Crystal  System  Theory  Remark  Result
CHCHCHC* → CCHCHC* + H* on Rh(100)  -  RPBE//rev-vdW-DF2  not checked against measurements  reaction energy at infinite separation of the adsorbed species -0.34 eV
β-Si3N4(0001) at surface densities of 6.0 Cl nm⁻² and 6.0 NH nm⁻²  etch step (*N)2(*NH)SiCl + HF(g) → (*N)2SiClF + *NH2 (HF breaking the Si-N back bond (to *NH)), A_cell = 1.50 nm²  r²SCAN+rVV10  not checked against measurements; other bonds change too  product energy relative to the separated reactants at the best site found 1.30 eV
reaction Pt(CH3)3(Cp)* + O* → Pt(CH3)3* + cyclo[CH(O)CHCHCHCH]* on Pt(111)  -  optB88-vdW//rev-vdW-DF2  this method puts whole depositions too far uphill  reaction energy at infinite separation of the adsorbed species -2.21 eV
borophosphosilicate glass (Si28B6P4O75, B:P:Si = 3:2:14)  reaction P-O + H2S → P-SH + H-O of one molecule with one P-O bond, at a representative 1.59 Å P–O bond, attacked P coordinated by 4 O, leaving O by 1 P and 1 Si, P–O–Si angle 129°  rev-vdW-DF2 on r²SCAN+rVV10 geometries  the same calculation in r2SCAN+rVV10 missed its lab check on reaction energies; the glass is a bond-switching model  ΔE_rxn (vs. free molecule + empty glass, negative = favourable) 0.55 eV
GeSe (amorphous)  reaction Ge-Se + H2 → Ge-H + H-Se of one molecule with one Ge-Se bond, attack at the Ge of one GeSe3 unit, 2.52 Å bond taken as typical, leaving Se shared by 2 Ge with a bridging angle of 109°  rev-vdW-DF2 on r²SCAN+rVV10 geometries  the same calculation in r2SCAN+rVV10 missed its lab check on reaction energies; a learned potential made the glass; the attacked bond doesn't fully break; includes a lasting rearrangement of the glass  ΔE_rxn (vs. free molecule + empty glass, negative = favourable) 1.21 eV
Si0.5Ge0.5(100)-(2×1), with one H on each dimer atom  etch step (*GeH)(*Si)2SiH + F2(g) → (*Si)2SiHF + *GeHF (F2 breaking the Si-Ge dimer bond), at the Si that starts bonded to H at 1.49, Si at 2.35, Si at 2.36 and Ge at 2.46 Å, whose 2.46 Å bond breaks, 1.22 nm² cell  HSE06-D3(BJ)//r²SCAN+rVV10  not checked against measurements; one random arrangement of the alloy  product energy relative to the separated reactants -6.91 eV
Al(CH3)ClI* → Al(CH3)I* + Cl* on D0₂₃-ZrAl3(110), Al-terminated  -  rev-vdW-DF2  this method puts whole depositions too far uphill  reaction energy at infinite separation of the adsorbed species -0.04 eV
H/InN(0001), with the reaction site excluded from the H coverage  reaction NH2* + H* → NH3(g) (recombinative desorption) at two neighbouring top atoms (In-NH2 and In-H), H-covered to 0.75 monolayer, 1.30 nm² periodic surface cell  r²SCAN+rVV10  not checked against measurements; the surface rearranged as it relaxed  energy change of reaction, final state = separated products 1.32 eV
the reaction SiH3CH3* → CH3* + SiH3* on Si-terminated CoSi2(111) precovered with 1.3 iPr-amd per nm²  1.49 nm² cell, iPr-amd: N,N'-diisopropylacetamidinate  rev-vdW-DF2  not checked against measurements  reaction energy at infinite separation of the adsorbed species -0.49 eV
elementary step RuCl(CO)* → Ru(CO)* + Cl* at the Al/Ru-terminated (110) surface of RuAl  -  r²SCAN+rVV10//rev-vdW-DF2  this method puts whole depositions too far uphill; the slab's lower magnetic state isn't used  reaction energy at infinite separation of the adsorbed species 0.47 eV
amorphous SiO2 with 4.1 OH per nm²  reaction O-H* + O-Ta(OEt)4* → (O)2Ta(OEt)3* + EtOH (later ligand exchange; following O-H* + Ta(OEt)5 → O-Ta(OEt)4* + EtOH; the grafted Ta is bonded to one O and one OH of the surface), 1.45 nm² cell  RPBE//r²SCAN+rVV10  not checked against measurements; one patch of a glass that a learned potential made  energy of reaction including desorption of the gaseous product -0.18 eV; reaction energy to the separated products, at the best site found -0.27 eV; ΔEr to the adsorbed state, before desorption 0.00 eV; desorption energy of the gas-phase product -0.18 eV
As2Se3 (amorphous)  reaction Se-Se + H2 → Se-H + H-Se of one molecule with one Se-Se bond, one 2.37 Å site chosen for a low transition-state energy, attacked Se having 1 Se and 1 As nearest neighbours, leaving Se having 1 Se and 1 As, at an angle of 86° to the bond  rev-vdW-DF2 on r²SCAN+rVV10 geometries  the same calculation in r2SCAN+rVV10 missed its lab check on reaction energies; a learned potential made the glass  ΔE_rxn (vs. free molecule + empty glass, negative = favourable) 0.16 eV
the reaction CH3OH* → CH2OH* + H* on Ru(10-15) precovered with 1.8 (EtCp) per nm²  1.69 nm² cell  optB88-vdW//rev-vdW-DF2  not checked against measurements  reaction energy at infinite separation of the adsorbed species -0.27 eV
the reaction PH2* → PH* + H* on Si-terminated Mo5Si3(110)  -  r²SCAN+rVV10//rev-vdW-DF2  not checked against measurements  reaction energy at infinite separation of the adsorbed species 0.04 eV
reaction Zn(hfac)(a) → Zn(a) + hfac(a) on Cu(111)  hfac: hexafluoroacetylacetonate  RPBE//rev-vdW-DF2  this method puts whole depositions too far uphill  reaction energy at infinite separation of the adsorbed species 1.65 eV
reaction Ir(C2H4)2(Cp)* → Ir(C2H4)2* + (Cp)* on Si-terminated IrSi(011) (axes b < a < c)  -  RPBE//rev-vdW-DF2  this method puts whole depositions too far uphill  reaction energy at infinite separation of the adsorbed species -1.68 eV
otherwise H-covered diamond(001)-2×1  reaction F* + H* → HF(g) (recombinative desorption) at the two atoms of one dimer (C-F and C-H), 1.01 nm² cell  RPBE//r²SCAN+rVV10  not checked against measurements  energy change of reaction, final state = separated products 2.53 eV; energy of reaction to the adsorbed products (desorption not included) 2.28 eV; desorption energy of the gaseous product 0.25 eV
fragmentation SiI2CH3(a) → CH3(a) + SiI2(a) on (210)-oriented HfSi with silicon termination (axis convention b < c < a)  -  optB88-vdW//rev-vdW-DF2  not checked against measurements  reaction energy at infinite separation of the adsorbed species 0.75 eV
surface step MoO(OH)Br2* + H* → MoOBr2* + H2O* on the Mo/Si-terminated (110) surface of tetragonal MoSi2  -  r²SCAN+rVV10//rev-vdW-DF2  this method puts whole depositions too far uphill  reaction energy at infinite separation of the adsorbed species 0.32 eV
α-AlF3(01-12) at the pentacoordinated surface site  ligand transfer F* + SiBr4 → Br* + SiFBr3, which hands Br to a top Al atom (originally bonded to 5 F), 1.92 nm² slab cell  ωB97M-V//r²SCAN+rVV10  not checked against measurements; the ligand ends on another atom  energy of the separated products relative to the separated reactants -0.21 eV; product desorption energy 0.36 eV
hydrogenated amorphous silicon carbonitride (SiCN:H) with 21% H (modelled as Si46N32C26H28)  reaction Si-N + H2 → Si-H + H-N of one molecule with one Si-N bond, lowest found in a search over such bonds  r²SCAN+rVV10  this method missed its lab check on reaction energies; the glass is a bond-switching model; this glass's gap and easiest reactions may be those of defects  ΔE_rxn (vs. free molecule + empty glass, negative = favourable) -0.89 eV
reaction Cu(P(CH3)3)(Cp)* + H* → Cu(P(CH3)3)* + CpH* on Al/Cu-terminated η2-CuAl(001) (axes b < c < a)  -  optB88-vdW//rev-vdW-DF2  this method puts whole depositions too far uphill  reaction energy at infinite separation of the adsorbed species -0.99 eV
reaction Ti(NH3)CpCl* → Ti(NH3)(Cp)* + Cl* on N/Ti-terminated TiN(100)  -  optB88-vdW//rev-vdW-DF2  this method puts whole depositions too far uphill  reaction energy at infinite separation of the adsorbed species 0.80 eV
bond-breaking step N2O* → N2* + oxygen adatom on molybdenum (110) with a preadsorbed C6H6 density of 1.7 nm⁻²  slab cell with a surface area of 1.75 nm²  optB88-vdW//rev-vdW-DF2  not checked against measurements; an adsorbed state may be short-lived; it may split as it lands  reaction energy at infinite separation of the adsorbed species -3.19 eV